DFT results

PBE0-D3(BJ) run on gaseous Cr(acnac)3, acnac: 4-methylamino-3-penten-2-onato finished: central-atom-to-ligand Cr-N distance = 2.052 Å, central-atom-to-ligand Cr-O distance = 1.951 Å, IAO charge on the central Cr = 1.42 e, Q_Bader of the central Cr = 1.86 e